MgZnSe2 (space group P-4m2), F on Se's site, an ordered alloy / r2SCAN+rVV10 with HSE06 band edges (remark: this method missed its lab check) / highest stable charge: 1 e / lowest stable charge: -1 e